Calculated properties

the aqueous cleavage of the Zr-N bond of Zr(OH)3-NHZr(OH)3 (a cluster model of the oxidised surface of a nitride of Zr) by HF2⁻, 3 further explicit waters, etchant at 1 mol/L, a path on which the metal first binds the new group | r²SCAN-D4/SMD//B3LYP-D4 (remark: this method missed its lab check; includes the metal's uptake of water; the metal may hold too few waters; forms with a further bridge, which can be much lower, were left out) | G(product complex) − G(separated reactants) at 25 °C -271.6 kJ mol⁻¹
HF attack on an In(OH)₂(H₂O)-NH₂ cluster representing InN with In–N bond rupture in aqueous medium, 3 added explicit waters, c(etchant) = 1 mol/L, via initial addition of the new group to the metal | ωB97M-V/C-PCM//B3LYP-D4 (remark: this method missed its lab check; includes the metal's uptake of water; the metal may hold too few waters) | G(product complex) − G(separated reactants) at 25 °C -29.1 kJ mol⁻¹